First-principles data

ordered Mg₀.₅Cd₀.₅S(112̄0) surface (R3m, No. 160) (slab thickness = 6.1 Å) was studied in HSE06 hybrid DFT, where its calculated Eg equals 3.33 eV.
Si replacing Sb (Si_Sb) (site 2 of 3) in Ga₆P₂AsSb₃ (P3m1, No. 156) (1-in-9 replacement) was studied in r2SCAN meta-GGA, where its lattice constant a equals 4.083 Å, its c lattice constant equals 20.27 Å, its mean dopant-site bond length (CN = 4) equals 2.367 Å and its change in average atomic volume equals -2.147 %.